Task: estimate the HSE06 hybrid DFT result for a Mo atom occupying a Hf lattice site in o-hafnium oxide (Pca2$_{1}$).
Answer: emission width at 300 K (electron capture at charge +1) 0.72 eV

Task: estimate the r²SCAN+rVV10 result for the removal of one surface atom as GaF3(g) on hydroxylated (010) face of beta-Ga$_{2}$O$_{3}$, originally bearing 5.8 terminal and 5.8 bridging OH per square nanometer, of which 8.7 per square nanometer are replaced by fluorine (1.37 nm² cell) (remark: not checked against measurements; a rebuilt layer, which a real surface needn't reach; an upper bound).
Answer: removal energy (at the easiest site found, with any ligands taken from the surface) 5.25 eV

Q: What does rev-vdW-DF2 on r²SCAN+rVV10 geometries give for one Ne atom in vitreous Al$_{2}$O$_{3}$ (at one cell's lowest site, centred 2.51 Å from the nearest atom of the undisturbed glass, closest contact Ne to O 2.57 Å) (remark: not checked against measurements; a learned potential made the glass)?
A: The solution energy (from the free gas, negative if bound) is 0.38 eV.

Task: estimate the transition-state theory on optB88-vdW//r²SCAN+rVV10 result for the reaction O-H* + Ru(chd)(CO)3 → O-Ru(CO)3(chd·H)* (Ru(chd)(CO)3 = tricarbonyl(1,3-cyclohexadiene)ruthenium) at a full inhibitor layer of (dimethylamino)trimethylsilane (bound by SiMe3(NMe2) + H* → SiC3H9* + C2H7N; 2.8 per nm²) on amorphous SiO2 with 4.1 OH per nm² (1.45 nm² cell, gas at 10 Pa) (remark: not checked against measurements; from a constrained structure, not a true saddle; one patch of a glass that a learned potential made; the slab has a lower form; with estimated vibrations).
Answer: log10 of the rate constant of the reaction from the adsorbed state in s⁻¹ (250 °C) -32.3

Q: What does RPBE give for the fcc Rh(111) / fcc Ir(111) junction (listed from the bottom up, strained by up to 0.6%, close-packed rows parallel) (remark: the same calculation in r2SCAN missed its lab check; an idealized interface)?
A: The work of adhesion (between the lower Rh and the upper Ir) is 3.96 J/m².

Task: estimate the r²SCAN ΔSCF on HSE06 geometries result for an In atom (bonded to 5 O at 2.04 to 2.30 Å; 2.8 Å from the defect's centre; 2.4 Å into the amorphous InGa3Zn2O8 from the interface) at an O vacancy with added 2 H (charge +2; 0.9 Å into the amorphous InGa3Zn2O8 from the interface) in a stack of amorphous InGa$_{3}$Zn$_{2}$O$_{8}$ capped with amorphous Al$_{2}$O$_{3}$ (remark: atoms' shifts narrowly missed their lab check; one small model of the interface; includes a wider rearrangement of the stack).
Answer: core-level In 3d binding-energy shift (relative to the mean line inside the amorphous InGa3Zn2O8 without the defect) 0.36 eV

Task: estimate the r²SCAN+rVV10 result for layered hexagonal (held flat) GaN with Sc on 16.7% of the cation sites, with the dopants confined to every second basal plane (stress-free, Ga40Sc8N48 cell) (remark: not checked against measurements).
Answer: energy relative to the wurtzite phase 344.5 meV per formula unit

Q: What does HSE06 on r²SCAN geometries give for a Ga atom (neighbours O at 1.86, 1.90 and 1.99 Å; H at 1.57 Å; nearest metal Ga at 3.06 Å; 1.57 Å from the defect) at an O vacancy holding two H (charge 0; as two H on metals; the missing O was bonded to 3 Ga; nearest metals Ga at 1.6 Å, Ga at 2.2 Å, Ga at 3.1 Å, Zn at 3.2 Å and Ga at 3.3 Å) in amorphous Ga-Zn-O with Ga:Zn = 2:1 (remark: such values missed their lab check; a learned potential made the glass)?
A: The quadrupole coupling C_Q of ⁷¹Ga is -22.1 MHz and the field-gradient asymmetry η is 0.85.

Task: estimate the ωB97M-V//ωB97X-D3(BJ) result for gaseous Nb(SH) (name: (sulfanyl)niobium).
Answer: ground-state spin multiplicity 5

Q: What does HSE06 (partly with r²SCAN force constants) + T-matrix and Boltzmann transport give for a Sr atom occupying an Al lattice site in AlN (aluminum nitride) (charge -1, no free-carrier scattering, 1e20 defects/cm³, averaged over directions) (remark: the same calculation in r2SCAN missed its lab check on dopants that give free carriers; the defect's scattering is probably a little low)?
A: The reduction of the lattice thermal conductivity at 300 K is 66 % and the added thermal resistivity at 300 K is 5.8 m K/kW.

Q: What does r²SCAN+rVV10 give for tetragonal (P42/nmc) Hf0.5Zr0.5O2 with Y on 6.25% of the cation sites and Ta on 6.25% of the cation sites (clamped to the polar phase's (001) plane at 0% biaxial strain, in its own lowest orientation, one quasi-random Hf14Zr14Y2Ta2O64 cell) (remark: not checked against measurements)?
A: The shortest edge of the pseudocubic cell is 5.050 Å, the middle edge of the pseudocubic cell is 5.077 Å and the longest edge of the pseudocubic cell is 5.255 Å.

Task: estimate the scalar-relativistic r²SCAN result for an isolated pair of neutral Kr and W atoms (lowest electronic state found, classical scattering by the repulsive part of the potential, by centre-of-mass energy) (remark: not checked against measurements).
Answer: momentum-transfer cross section (at 100 eV) 5.10 Å², momentum-transfer cross section (at 300 eV) 3.22 Å², momentum-transfer cross section (at 1000 eV) 1.80 Å² and momentum-transfer cross section (at 3000 eV) 0.997 Å²

Q: What does PBE0-D3(BJ)/SMD//B3LYP-D4 give for the aqueous cleavage of the Si-O bond of Si(OH)2-O in the ring Si(OH)2O(Si(OH)2O) (a cluster model of strained SiO2) by HF (3 further explicit waters, etchant at 1 mol/L, associative path) (remark: this method missed its lab check)?
A: The Gibbs energy barrier at 25 °C (largest rise from the reactants or any minimum reached first) is 25.1 kJ/mol and the log10 of the Eyring rate per bond in s⁻¹ (25 °C, 1 mol/L of etchant) is 8.4.

Q: What does DD-PBE0 on HSE06 geometries give for an Al–Au defect pair (Al$_\text{Si}$–Au$_\text{Si}$) in Si (silicon) (charge +1, spin 1/2, about Cs symmetry, nucleus: Si with 4 Si at 2.33 to 2.36 Å, 6.17 Å from the atom with the most spin, mean of 2 alike)?
A: The net spin on the atom (in its Voronoi cell) is 0.027 electrons.

Task: estimate the r²SCAN+rVV10 result for a 2-atom Mo cluster on monolayer MoTe2 (unreacted with the surface) (remark: this method missed its lab check; rests on an intact structure that is metastable against reacting with the surface).
Answer: energy of the heaped or upright form less the flat-lying form 0.15 eV

Task: estimate the ωB97M-V//PBE0-D3(BJ) result for the gas-phase reaction ZnMe(OSiH3) → Zn(OSiH3) + Me (remark: this method missed its lab check).
Answer: bond dissociation enthalpy at 298 K 323.9 kJ/mol, Gibbs energy of reaction at 298 K and 1 bar 282 kJ/mol, Gibbs energy of reaction at 500 K and 1 bar 251 kJ/mol and Gibbs energy of reaction at 700 K and 1 bar 221 kJ/mol

Q: What does r²SCAN+rVV10 give for the etch step (*Ge)GeH3 + H(g) → *Ge• + GeH4(g) (H• breaking the last Ge-Ge back bond; once the site has reacted with 2 H2) on Si$_{0.5}$Ge$_{0.5}$(100)-(2×1), with one H on each dimer atom (1.22 nm² cell) (remark: this method missed its lab check on barriers; no saddle was found; one random arrangement of the alloy; semilocal DFT tends to lower or remove radicals' barriers)?
A: The activation barrier (from the start of the path) is 0.00 eV.

Q: What does rev-vdW-DF2 on r²SCAN+rVV10 geometries give for the reaction Si-O + H2 → Si-H + H-O of one molecule with one Si-O bond in amorphous SiOCN (hydrogen content 11 at.%, cell composition Si$_{40}$O$_{40}$N$_{18}$C$_{10}$H$_{14}$) (at one 1.63 Å bond picked as typical, with the attacked Si bonded to 2 O, 1 N and 1 C, and the leaving O to 2 Si at an angle of 126° to the bond) (remark: not checked against measurements; the glass is a bond-switching model)?
A: The energy of the molecule beside the bond before it reacts (relative to the free gas and the empty glass) is -0.12 eV.

Task: estimate the rev-vdW-DF2 result for CH$_{2}$CCHC* → CHCCHC* + H* on the Al-terminated θ-CuAl$_{2}$(001) surface (remark: not checked against measurements; the surface itself rearranges).
Answer: reaction energy (each species adsorbed separately) 0.85 eV

Task: estimate the PW6B95-D3(BJ)//ωB97X-D3(BJ) result for the product complex of the gas-phase ligand exchange Pt(acac)2 + AlH(CH3)2 → PtH(acac) + Al(acac)(CH3)2 (singlet; acac: acetylacetonate) (remark: not checked against measurements; a run didn't converge).
Answer: enthalpy at 298 K relative to the separated reactants -271.3 kJ/mol

Q: What does transition-state theory on HSE06-D3(BJ)//r²SCAN+rVV10 give for the reaction N-H* + MoCl5 → N-MoCl4* + HCl at a full inhibitor layer of acetylacetone (enol) (bound by Hacac + NH2* → C5H7O2* + NH3; 3.4 per nm²) on amorphous Si3N4 with 4.3 NH2 and 4.3 NH per nm² (1.16 nm² cell, gas at 10 Pa) (remark: not checked against measurements; from a constrained structure, not a true saddle; its edge-sharing tetrahedra may be unusually reactive; one patch of a glass that a learned potential made; the final products' energy is unknown; the slab has a lower form; with estimated vibrations)?
A: The log10 of the net rate per site in s⁻¹, ignoring competing reactions (250 °C) is -50.2, the log10 of the net rate per site in s⁻¹, ignoring competing reactions (400 °C) is -39.4 and the log10 of the net rate per site in s⁻¹, ignoring competing reactions (550 °C) is -32.6.

Task: estimate the r²SCAN+rVV10//rev-vdW-DF2 result for CH$_{2}$CHCH$_{2}$* dissociation to CH$_{2}$CHCH* + H* at the (0001) surface of ruthenium (remark: the same calculation in rev-vdW-DF2 missed its lab check).
Answer: activation barrier from the adsorbed reactant 0.27 eV

Task: estimate the DFT-LDA result for wurtzite Al0.75Sc0.25N with Gd on 16.7% of the cation sites (stress-free, one quasi-random Al28Sc12Gd8N48 cell) (remark: not checked against measurements).
Answer: lattice constant a 3.333 Å and lattice constant c 5.021 Å

Q: What does r²SCAN+rVV10 give for a full inhibitor layer of 1,2,4-triazole (bound by triazole → C2H3N3*) on bare W(110) (1.48 nm² cell, 2.7 molecules per nm²) (remark: sensitive to the site)?
A: The work function is 3.46 eV.

Q: What does optB88-vdW//rev-vdW-DF2 give for CN on Si/Ti-terminated Ti$_{5}$Si$_{3}$(0001) (remark: the same calculation in rev-vdW-DF2 missed its lab check; the program warned about an electronic state)?
A: The formation energy (against CH4(g), NH3(g) and H2(g)) is 0.23 eV.

Q: What does optB86b-vdW on r²SCAN geometries give for Mo on Ni's site in NiAl (Pm-3m) (remark: not checked against measurements)?
A: The solution energy (against bulk Mo and bulk Ni) is 1.90 eV.

Q: What does r²SCAN + a Boltzmann-Landauer line model give for a polycrystalline fluorite CoSi2 interconnect line with no liner (trench twice as deep as wide, 295 K, diffuse walls, grains as long as the conductor is wide) (remark: not checked against measurements; some of the line model's inputs missed their lab checks; the comparison may favor copper; the grain boundaries' resistance may not be converged; a grain boundary is taken without spin, though a magnetic state lies lower; the grain boundaries' resistance may depend on the cell)?
A: The ratio of its resistance to that of a Cu line with a 2 nm liner (10 nm wide trench) is 1.80, the ratio of its resistance to that of a Cu line with a 2 nm liner (20 nm wide trench) is 3.19 and the ratio of its resistance to that of a Cu line with a 2 nm liner (50 nm wide trench) is 4.34.

Task: estimate the rev-vdW-DF2 on r²SCAN+rVV10 geometries result for the reaction Si-CH3 + H2O → Si-OH + CH4 of one molecule with one Si-CH3 bond in porous organosilica glass (SiCOH) with Me/Si = 2/3 (simulation cell: Si$_{27}$C$_{18}$O$_{45}$H$_{54}$) (at one 1.84 Å bond picked for a low transition state, with the attacked Si bonded to 3 O and 1 C, and the leaving C to 3 H and 1 Si at angles of 110°, 111° and 111° to the bond) (remark: not checked against measurements; the glass is a bond-switching model; includes a lasting rearrangement of the glass).
Answer: energy of the molecule beside the bond before it reacts (relative to the free gas and the empty glass) -0.28 eV

Task: estimate the RPBE//r²SCAN+rVV10 result for the reaction Co* + Cl* + Hhfac(g) → Co(hfac)* + HCl(g) at a top Co atom (originally bonded to 5 Cl) on (10$\bar{1}$4) surface of CoCl$_{2}$ (1.49 nm² cell) (remark: not checked against measurements).
Answer: reaction energy of the ligand's uptake 1.07 eV

Q: What does TASK on r²SCAN geometries give for the (111) intrinsic stacking fault in InP (indium phosphide) (F$\bar{4}$3m) (under 3% compressive strain along the plane's normal, counting the work against that constant stress, repeated every 46 Å) (remark: not checked against measurements; a shift away from the gap comes only from the repetition)?
A: The theoretical band gap narrowing is -0.022 eV, the valence band edge relative to the perfect crystal's is -0.009 eV and the conduction band edge relative to the perfect crystal's is 0.014 eV.

Q: What does rev-vdW-DF2 give for Cl on Se's site beside Cl on Se's site in the same plane in free-standing monolayer 2H-WSe2 (remark: a lower bound, as the guest's own compounds aren't counted; not checked against measurements)?
A: The formation energy when neutral (W-rich, with Cl from Cl2 gas) is 0.18 eV and the formation energy when neutral (Se-rich, with Cl from Cl2 gas) is 1.66 eV.

Task: estimate the a collision-limit estimate on ωB97M-V//PBE0-D3(BJ) result for the gas-phase reaction ZrCl3I → ZrCl2I + Cl (remark: not checked against measurements).
Answer: log10 of an upper bound on the high-pressure rate constant in s⁻¹ (200 °C) -34.7, log10 of an upper bound on the high-pressure rate constant in s⁻¹ (300 °C) -25.6 and log10 of an upper bound on the high-pressure rate constant in s⁻¹ (400 °C) -19.3